Task: estimate the r2SCAN+rVV10 result for rhombohedral In3AsSe3 in R3m.
Answer: volume 28.5 Å^3/atom

Q: What does r2SCAN+rVV10 give for orthorhombic Th2Co2Tl in Cmmm?
A: The volume is 21.3 Å^3/atom.

Task: estimate the r2SCAN+rVV10 result for orthorhombic Ti3AlB4 in Pmmm.
Answer: volume 10.2 Å^3/atom

Task: estimate the r2SCAN+U result for orthorhombic MgNi4O8 in Imm2.
Answer: volume 10.1 Å^3/atom

Task: estimate the DFT-LDA result for Ti3NbC2 in R-3m.
Answer: volume 12.8 Å^3/atom

Task: estimate the r2SCAN meta-GGA result for L21 Fe2TiAl.
Answer: volume 12.1 Å^3/atom

Task: estimate the r2SCAN meta-GGA result for tetragonal Ag2BeSnSe4 in I-42m.
Answer: volume 24.5 Å^3/atom

Task: estimate the r2SCAN meta-GGA result for cubic Co3ZnN in Pm-3m.
Answer: volume 10.3 Å^3/atom